First-principles data

When MgNiF4 (Cmmm) is calculated with r2SCAN+U, the electron mass (along c) is 11 m_e. We ran r2SCAN+rVV10 on HgRb2Cs2P2 (R-3m, #166) and found that its electron mass (in the ab plane) is 0.36 m_e and its electron mass (along c) is 0.25 m_e. We ran r2SCAN on BaCu2SnS4 (P3121) and found that its electron mass (in the ab plane) is 0.18 m_e and its electron mass (along c) is 0.20 m_e. We ran r2SCAN+rVV10 on C17H16O4S2 (C2/c, #15) and found that its electron mass (along b) is 3.1 m_e, its electron mass (along c) is 4.3 m_e and its electron mass (normal to the bc plane) is 45 m_e. We ran r2SCAN+rVV10 on NpBeBa2S5 (Cmc21, #36) and found that its electron mass (along a) is 3.5 m_e and its electron mass (along b) is 26 m_e. When TiBi2O5 (Cmc21, #36) is calculated with r2SCAN, the electron mass (along b) is 0.46 m_e, the electron mass (along c) is 0.57 m_e and the electron mass (along a) is 0.88 m_e. When C14H16N2O2S (P-1, #2) is calculated with r2SCAN+rVV10, the electron mass (at 3° from b) is 3.4 m_e and the electron mass (at 9° from the normal to the bc plane) is 4.4 m_e. When Rb3SrP2O8 (C2/m, #12) is calculated with r2SCAN, the electron mass (at 5° from [101]) is 0.87 m_e, the electron mass (at 12° from [10−1]) is 8.4 m_e and the electron mass (along b) is 10 m_e. When TiPtS4 (P2/m, #10) is calculated with r2SCAN+rVV10, the electron mass (normal to the bc plane) is 0.42 m_e, the electron mass (along b) is 0.88 m_e and the electron mass (along c) is 3.6 m_e. When HfTeO5 (C2/c, #15) is calculated with r2SCAN, the electron mass (normal to the bc plane) is 0.35 m_e, the electron mass (along b) is 0.64 m_e and the electron mass (along c) is 1.2 m_e. When CuSb3P6O24 (R3, #146) is calculated with r2SCAN, the electron mass (along c) is 48 m_e. We ran r2SCAN on Rb2NaAl2(PO4)3 (P21/c) and found that its electron mass (along b) is 0.49 m_e, its electron mass (at 13° from a) is 0.51 m_e and its electron mass (at 13° from the normal to the ab plane) is 0.54 m_e.